| compound | symmetry | method | result |
|---|---|---|---|
| Cu3Be2O5 | P4_2/mmc | r2SCAN+U | maximal altermagnetic spin-splitting energy 1.16 eV |
| ScMoO3 | R3c | r2SCAN+U | maximal altermagnetic spin-splitting energy 0.20 eV; mean altermagnetic spin-splitting energy ⟨ΔE⟩ 0.037 eV; energy by which the lowest altermagnetic ordering is favored over its best non-AM competitor 10.7 meV per magnetic atom |
| ScOsO4 | I4_1md | r2SCAN | maximal altermagnetic spin-splitting energy 0.63 eV; mean altermagnetic spin-splitting energy ⟨ΔE⟩ 0.150 eV |
| GdRuO3 | Pnma | r2SCAN | maximal altermagnetic spin-splitting energy 0.14 eV; mean altermagnetic spin-splitting energy ⟨ΔE⟩ 0.016 eV; energy by which the lowest altermagnetic ordering is favored over its best non-AM competitor 0.0 meV per magnetic atom |